Computed values

An In atom (neighbours O at 2.14, 2.14, 2.15, 2.19, 2.23 and 2.48 Å; nearest metal Ga at 3.09 Å; 3.83 Å from the defect) at an O vacancy holding one H (charge 0; as H on metal; the missing O was bonded to 2 Ga and 1 Zn; nearest metals Zn at 1.7 Å, Ga at 1.7 Å, Ga at 2.7 Å, Ga at 3.6 Å and In at 3.8 Å) in low-density non-crystalline InGaZnO$_4$ (mass density 4.75 g/cm³) was studied in LAK on r2SCAN geometries (remark: not checked against measurements; a learned potential made the glass; it may ionize in a larger cell; the isotropic part lacks core polarization; this form is never the stable one in HSE06), where its isotropic hyperfine parameter a for In-115 equals 144 MHz, its ¹¹⁵In hyperfine coupling tensor principal component (smallest in magnitude) equals 141 MHz, its A$_{mid}$(¹¹⁵In) (hyperfine principal value of intermediate magnitude) equals 141 MHz and its ¹¹⁵In hyperfine coupling tensor principal component (largest in magnitude) equals 150 MHz. Within r2SCAN meta-GGA, an In atom (neighbours O at 2.12, 2.13, 2.13, 2.15 and 2.18 Å; nearest metal Zn at 2.98 Å; 4.74 Å from the defect) at an O vacancy (charge +1; the missing O was bonded to 1 In and 2 Zn; nearest metals In at 1.7 Å, Zn at 2.1 Å, Zn at 2.7 Å, In at 3.6 Å and In at 3.6 Å) in indium zinc oxide (amorphous, 5 In per 1 Zn) (remark: not checked against measurements; a learned potential made the glass; this method's Ga and In couplings were 30 to 70% too small in two measured radicals; the isotropic part lacks core polarization; this form is never the stable one in HSE06) is found to have an isotropic hyperfine parameter a for In-115 of 72.4 MHz, a ¹¹⁵In hyperfine coupling tensor principal component (smallest in magnitude) of 69.7 MHz, an A$_{mid}$(¹¹⁵In) (hyperfine principal value of intermediate magnitude) of 70.0 MHz and a ¹¹⁵In hyperfine coupling tensor principal component (largest in magnitude) of 77.6 MHz. An In atom (neighbours O at 2.08, 2.15, 2.16, 2.18 and 2.19 Å; nearest metal Zn at 3.16 Å; 5.02 Å from the defect) at an O vacancy (charge +1; the missing O was bonded to 2 In, 1 Ga and 1 Zn; nearest metals In at 2.1 Å, Zn at 2.3 Å, In at 2.6 Å, In at 3.2 Å and Ga at 3.2 Å) in amorphous mixed oxide of indium, gallium and zinc in the atomic proportions 5:1:3 was studied in HSE06 on r2SCAN geometries (remark: not checked against measurements; a learned potential made the glass; it may ionize in a larger cell; this method's Ga and In couplings were 30 to 70% too small in two measured radicals; the isotropic part lacks core polarization; this form is never the stable one in HSE06), where its isotropic hyperfine parameter a for In-115 equals 150 MHz, its ¹¹⁵In hyperfine coupling tensor principal component (smallest in magnitude) equals 149 MHz, its A$_{mid}$(¹¹⁵In) (hyperfine principal value of intermediate magnitude) equals 150 MHz and its ¹¹⁵In hyperfine coupling tensor principal component (largest in magnitude) equals 151 MHz. Within LAK on r2SCAN geometries, the metal with the most spin at an O vacancy (charge +1) in amorphous In-Zn oxide (In:Zn = 1:5) (remark: not checked against measurements; a learned potential made the glass; the isotropic part lacks core polarization; such forms are almost never the stable ones; most sites may ionize in a larger cell) is found to have an isotropic ¹¹⁵In hyperfine coupling (mean over 5 sites where that is In) of 2230 MHz, an A$_{iso}$(¹¹⁵In) (min. of 5 sites where that metal is In) of 975 MHz, an A$_{iso}$(¹¹⁵In) (max. of 5 sites where that metal is In) of 4050 MHz, a scatter (1σ) of the isotropic ¹¹⁵In hyperfine coupling (over 5 sites where that is In) of 1129 MHz, an isotropic ⁶⁷Zn hyperfine coupling (mean over 6 sites where that is Zn) of 206 MHz and an isotropic ⁶⁷Zn hyperfine coupling (lowest of 6 sites where that is Zn) of 110 MHz. An In atom (neighbours O at 2.06, 2.10, 2.12, 2.16, 2.40 and 2.64 Å; nearest metal Ga at 3.18 Å; 4.85 Å from the defect) at an O vacancy (charge +1; the missing O was bonded to 1 In, 1 Ga and 1 Zn; nearest metals Ga at 1.9 Å, Zn at 2.0 Å, In at 2.9 Å, Ga at 3.1 Å and Ga at 3.2 Å) in amorphous mixed oxide of indium, gallium and zinc in the atomic proportions 1:2:1 was studied in r2SCAN meta-GGA (remark: not checked against measurements; a learned potential made the glass; this method's Ga and In couplings were 30 to 70% too small in two measured radicals; the isotropic part lacks core polarization; this form is never the stable one in HSE06), where its isotropic hyperfine parameter a for In-115 equals 73.5 MHz, its ¹¹⁵In hyperfine coupling tensor principal component (smallest in magnitude) equals 71.2 MHz, its A$_{mid}$(¹¹⁵In) (hyperfine principal value of intermediate magnitude) equals 71.9 MHz and its ¹¹⁵In hyperfine coupling tensor principal component (largest in magnitude) equals 77.4 MHz. An In atom (neighbours O at 2.08, 2.11, 2.16, 2.18 and 2.23 Å; nearest metal In at 3.30 Å; 2.34 Å from the defect) at an O vacancy (charge +1; the missing O was bonded to 4 In; nearest metals In at 2.2 Å, In at 2.3 Å, In at 2.4 Å, In at 2.5 Å and In at 3.2 Å) in amorphous mixed oxide of indium, gallium and zinc in the atomic proportions 4:2:3 was studied in r2SCAN meta-GGA (remark: not checked against measurements; a learned potential made the glass; it may ionize in a larger cell; this method's Ga and In couplings were 30 to 70% too small in two measured radicals; the isotropic part lacks core polarization; this form is never the stable one in HSE06), where its isotropic hyperfine parameter a for In-115 equals 452 MHz, its ¹¹⁵In hyperfine coupling tensor principal component (smallest in magnitude) equals 441 MHz, its A$_{mid}$(¹¹⁵In) (hyperfine principal value of intermediate magnitude) equals 442 MHz and its ¹¹⁵In hyperfine coupling tensor principal component (largest in magnitude) equals 473 MHz. Within LAK on r2SCAN geometries, an In atom (neighbours O at 2.09, 2.18, 2.19, 2.25, 2.30 and 2.37 Å; nearest metal Ga at 3.03 Å; 3.36 Å from the defect) at an O vacancy (charge +1; the missing O was bonded to 1 In, 1 Ga and 1 Zn; nearest metals In at 2.2 Å, Ga at 2.5 Å, Zn at 2.6 Å, Zn at 2.7 Å and In at 3.4 Å) in amorphous mixed oxide of indium, gallium and zinc in the atomic proportions 3:2:1 (remark: not checked against measurements; a learned potential made the glass; it may ionize in a larger cell; the isotropic part lacks core polarization; this form is never the stable one in HSE06) is found to have an isotropic hyperfine parameter a for In-115 of 218 MHz, a ¹¹⁵In hyperfine coupling tensor principal component (smallest in magnitude) of 217 MHz, an A$_{mid}$(¹¹⁵In) (hyperfine principal value of intermediate magnitude) of 218 MHz and a ¹¹⁵In hyperfine coupling tensor principal component (largest in magnitude) of 220 MHz. Within HSE06 on r2SCAN geometries, an In atom (neighbours O at 2.07, 2.12, 2.17, 2.27 and 2.30 Å; nearest metal Ga at 3.10 Å; 4.79 Å from the defect) at an O vacancy (charge +1; the missing O was bonded to 2 In and 1 Ga; nearest metals Ga at 1.8 Å, In at 2.5 Å, In at 2.6 Å, Ga at 2.9 Å and In at 3.6 Å) in indium gallium oxide (amorphous, 3 In per 1 Ga) (remark: not checked against measurements; a learned potential made the glass; it may ionize in a larger cell; this method's Ga and In couplings were 30 to 70% too small in two measured radicals; the isotropic part lacks core polarization; this form is never the stable one in HSE06) is found to have an isotropic hyperfine parameter a for In-115 of 45.7 MHz, a ¹¹⁵In hyperfine coupling tensor principal component (smallest in magnitude) of 44.0 MHz, an A$_{mid}$(¹¹⁵In) (hyperfine principal value of intermediate magnitude) of 44.6 MHz and a ¹¹⁵In hyperfine coupling tensor principal component (largest in magnitude) of 48.5 MHz.